Computed values

SiH3-SiH3/HF2⁻ etch reaction (silicon cluster model, Si-Si bond breaking, aqueous), 1 further explicit water, etchant at 1 mol/L, associative path by ωB97M-V/SMD//B3LYP-D4 (remark: this method missed its lab check; with so few waters the barrier may be far off) → gas-phase electronic component of the free-energy barrier at 25 °C 7.8 kJ mol⁻¹, continuum solvation contribution to ΔG‡ at 25 °C 57.9 kJ mol⁻¹, contribution of the zero-point energy change to the free energy of activation at 25 °C -11.3 kJ mol⁻¹, thermal contribution to the activation enthalpy (excluding zero-point energy) at 25 °C 1.7 kJ mol⁻¹, entropic contribution (−TΔS‡) to the Gibbs free energy of activation at 25 °C 39.0 kJ mol⁻¹
the aqueous cleavage of the Si-N bond of Si(NH2)F2-NHSiH3 (a cluster model of silicon nitride) by water (helped by NH3), 3 further explicit waters, etchant at 1 mol/L, associative path by ωB97M-V/SMD//B3LYP-D4 (remark: this method missed its lab check; ωB97M-V's Si-N barriers are far below those from measured etch rates) → gas-phase electronic component of the free-energy barrier at 25 °C -19.9 kJ mol⁻¹, continuum solvation contribution to ΔG‡ at 25 °C 3.2 kJ mol⁻¹, contribution of the zero-point energy change to the free energy of activation at 25 °C 6.8 kJ mol⁻¹, thermal contribution to the activation enthalpy (excluding zero-point energy) at 25 °C 1.6 kJ mol⁻¹, entropic contribution (−TΔS‡) to the Gibbs free energy of activation at 25 °C 49.6 kJ mol⁻¹
aqueous cleavage of the Si-O bond of Si(OH)3-OAs(OH)2 (a cluster model of arsenic-doped oxide) by OH⁻ with N(CH3)4⁺, 3 further explicit waters, etchant at 1 mol/L, its parts already together, associative path by ωB97M-V/SMD//B3LYP-D4 (remark: this method missed its lab check) → gas-phase electronic component of the free-energy barrier at 25 °C 92.8 kJ mol⁻¹, continuum solvation contribution to ΔG‡ at 25 °C -53.7 kJ mol⁻¹, contribution of the zero-point energy change to the free energy of activation at 25 °C -2.4 kJ mol⁻¹, thermal contribution to the activation enthalpy (excluding zero-point energy) at 25 °C -4.5 kJ mol⁻¹, entropic contribution (−TΔS‡) to the Gibbs free energy of activation at 25 °C 11.3 kJ mol⁻¹
aqueous cleavage of the Si-P bond of SiH2(OH)-PH2 (a cluster model of phosphorus-doped silicon) by acid hydrolysis with H3O⁺, 3 further explicit waters, etchant at 1 mol/L, direct path with no adduct by ωB97M-V/SMD//B3LYP-D4 (remark: this method missed its lab check; probably too high, as the hydronium must stay beside the bond) → gas-phase electronic component of the free-energy barrier at 25 °C 3.4 kJ mol⁻¹, continuum solvation contribution to ΔG‡ at 25 °C 23.9 kJ mol⁻¹, contribution of the zero-point energy change to the free energy of activation at 25 °C 0.4 kJ mol⁻¹, thermal contribution to the activation enthalpy (excluding zero-point energy) at 25 °C -3.0 kJ mol⁻¹, entropic contribution (−TΔS‡) to the Gibbs free energy of activation at 25 °C 55.9 kJ mol⁻¹
the aqueous cleavage of the Si-O bond of Si(OPO(OH)2)(OSiH3)2-OSiH3 (a cluster model of SiO2) by H3PO4, 3 further explicit waters, etchant at 1 mol/L, associative path by ωB97M-V/SMD//B3LYP-D4 (remark: this method missed its lab check) → gas-phase electronic component of the free-energy barrier at 25 °C 48.7 kJ mol⁻¹, continuum solvation contribution to ΔG‡ at 25 °C -13.3 kJ mol⁻¹, contribution of the zero-point energy change to the free energy of activation at 25 °C 3.7 kJ mol⁻¹, thermal contribution to the activation enthalpy (excluding zero-point energy) at 25 °C -4.2 kJ mol⁻¹, entropic contribution (−TΔS‡) to the Gibbs free energy of activation at 25 °C 10.0 kJ mol⁻¹
the aqueous cleavage of the Si-N bond of SiH(OH)2-NHSiH3 (a cluster model of silicon nitride) by two HF, 3 further explicit waters, etchant at 1 mol/L, its parts already together, associative path by ωB97M-V/SMD//B3LYP-D4 (remark: this method missed its lab check; ωB97M-V's Si-N barriers are far below those from measured etch rates) → gas-phase electronic component of the free-energy barrier at 25 °C 20.8 kJ mol⁻¹, continuum solvation contribution to ΔG‡ at 25 °C -43.1 kJ mol⁻¹, contribution of the zero-point energy change to the free energy of activation at 25 °C 13.4 kJ mol⁻¹, thermal contribution to the activation enthalpy (excluding zero-point energy) at 25 °C -1.8 kJ mol⁻¹, entropic contribution (−TΔS‡) to the Gibbs free energy of activation at 25 °C 56.7 kJ mol⁻¹
aqueous cleavage of the Sn-O bond of Sn(CH3)(OH)2-OSn(OH)2CH3 (a cluster model of a tin-oxo resist) by HO2⁻ (keeping its O-O bond), 3 further explicit waters, etchant at 1 mol/L, a path on which the metal first binds the new group by ωB97M-V/SMD//B3LYP-D4 (remark: this method missed its lab check; a lower path may exist; the metal has fewer neighbors than in many solids, so may react far more easily than its film; the metal may hold too few waters; ωB97M-V's barriers on metals are below measured ones; forms with a further bridge, which can be much lower, were left out) → gas-phase electronic component of the free-energy barrier at 25 °C 11.2 kJ mol⁻¹, continuum solvation contribution to ΔG‡ at 25 °C 35.4 kJ mol⁻¹, contribution of the zero-point energy change to the free energy of activation at 25 °C -16.3 kJ mol⁻¹, thermal contribution to the activation enthalpy (excluding zero-point energy) at 25 °C -3.4 kJ mol⁻¹, entropic contribution (−TΔS‡) to the Gibbs free energy of activation at 25 °C 8.1 kJ mol⁻¹
aqueous oxidation of the Ge-Ge bond of Ge(OH)2-Ge on an edge of a ten-atom cage cut from germanium and capped with H, as on a (100) face (a cluster model of germanium) by HO2⁻, 3 further explicit waters, etchant at 1 mol/L, multistep oxidation by ωB97M-V/SMD//B3LYP-D4 (remark: this method missed its lab check; ωB97M-V's barriers for Ge and SiGe are far above those from measured etch rates) → gas-phase electronic component of the free-energy barrier at 25 °C -104.5 kJ mol⁻¹, continuum solvation contribution to ΔG‡ at 25 °C 108.3 kJ mol⁻¹, contribution of the zero-point energy change to the free energy of activation at 25 °C 6.2 kJ mol⁻¹, thermal contribution to the activation enthalpy (excluding zero-point energy) at 25 °C 0.2 kJ mol⁻¹, entropic contribution (−TΔS‡) to the Gibbs free energy of activation at 25 °C 57.2 kJ mol⁻¹
the aqueous oxidation of the In-P bond of In(OH)2(H2O)-PH2 (a cluster model of InP) by H2O2, no further explicit waters, etchant at 1 mol/L, multistep oxidation by ωB97M-V/SMD//B3LYP-D4 (remark: this method missed its lab check; B3LYP-D4 and ωB97M-V disagree, so the saddle may be misplaced; probably too high, as this functional overestimates saddles with a long O-O bond; the metal has fewer neighbors than in many solids, so may react far more easily than its film; the metal may hold too few waters; ωB97M-V's barriers on metals are below measured ones) → gas-phase electronic component of the free-energy barrier at 25 °C 43.3 kJ mol⁻¹, continuum solvation contribution to ΔG‡ at 25 °C 45.9 kJ mol⁻¹, contribution of the zero-point energy change to the free energy of activation at 25 °C -2.3 kJ mol⁻¹, thermal contribution to the activation enthalpy (excluding zero-point energy) at 25 °C -2.1 kJ mol⁻¹, entropic contribution (−TΔS‡) to the Gibbs free energy of activation at 25 °C 44.7 kJ mol⁻¹
cleavage of the Si–C bond in SiF3-CH2Si(OH)3 (model cluster for SiC or SiCO) by aqueous OH⁻, 3 further explicit waters, etchant at 1 mol/L, associative path by ωB97M-V/SMD//B3LYP-D4 (remark: this method missed its lab check) → gas-phase electronic component of the free-energy barrier at 25 °C 168.3 kJ mol⁻¹, continuum solvation contribution to ΔG‡ at 25 °C -16.8 kJ mol⁻¹, contribution of the zero-point energy change to the free energy of activation at 25 °C -13.1 kJ mol⁻¹, thermal contribution to the activation enthalpy (excluding zero-point energy) at 25 °C -2.0 kJ mol⁻¹, entropic contribution (−TΔS‡) to the Gibbs free energy of activation at 25 °C 4.5 kJ mol⁻¹
hydrolysis of the Si-Si bond in SiH2(SiH3)-SiH3 (a cluster model of silicon) in aqueous solution, no further explicit waters, etchant at 1 mol/L, direct path with no adduct by ωB97M-V/SMD//B3LYP-D4 (remark: this method missed its lab check) → gas-phase electronic component of the free-energy barrier at 25 °C 174.1 kJ mol⁻¹, continuum solvation contribution to ΔG‡ at 25 °C -26.5 kJ mol⁻¹, contribution of the zero-point energy change to the free energy of activation at 25 °C 4.3 kJ mol⁻¹, thermal contribution to the activation enthalpy (excluding zero-point energy) at 25 °C -2.8 kJ mol⁻¹, entropic contribution (−TΔS‡) to the Gibbs free energy of activation at 25 °C 27.2 kJ mol⁻¹
H3O⁺-assisted hydrolysis of Si(OH)3–N(CH3)SiH3 (a cluster mimicking SiCN) at the Si–N bond in water, 3 further explicit waters, etchant at 1 mol/L, associative path by ωB97M-V/SMD//B3LYP-D4 (remark: this method missed its lab check; ωB97M-V's Si-N barriers are far below those from measured etch rates) → gas-phase electronic component of the free-energy barrier at 25 °C -87.9 kJ mol⁻¹, continuum solvation contribution to ΔG‡ at 25 °C 54.7 kJ mol⁻¹, contribution of the zero-point energy change to the free energy of activation at 25 °C 9.6 kJ mol⁻¹, thermal contribution to the activation enthalpy (excluding zero-point energy) at 25 °C -2.9 kJ mol⁻¹, entropic contribution (−TΔS‡) to the Gibbs free energy of activation at 25 °C 58.7 kJ mol⁻¹